| compound | case | method | remark | transition level below conduction band (0/-1) [eV] | transition level above valence band (0/-1) [eV] |
|---|---|---|---|---|---|
| single N-for-O substitution in an amorphous InGaZnO4 model obtained by cooling at 270 K ps⁻¹ | oxygen site, nearest neighbors in the defect-free cell: Ga 1.88 Å, In 2.08 Å, Zn 2.28 Å, In 2.36 Å | DD-PBE0 | a learned potential made the glass; not checked against measurements, and a related check on crystals missed; a single hole may be bound too weakly; one site in one model | 1.54 | 2.04 |